Computed values

crystal, case, method, remark, "standard deviation of the whole ESR pattern from In, Ga and H hyperfine splittings [mT]", "standard deviation of the whole ESR pattern from In, Ga and H hyperfine splittings (without the nucleus that adds most) [mT]", participation ratio of the spin (as a share of a cell of about 170 atoms)
amorphous InGaZnO4, "O vacancy holding one H (charge 0; as H on metal; the missing O was bonded to 2 In, 1 Ga and 1 Zn; nearest metals In at 1.9 Å, In at 2.1 Å, Zn at 2.2 Å, Ga at 3.3 Å and Ga at 3.4 Å)", LAK on r²SCAN geometries, not checked against measurements; a learned potential made the glass; it may ionize in a larger cell; this form is never the stable one in HSE06, 375.9, 37.5, 0.044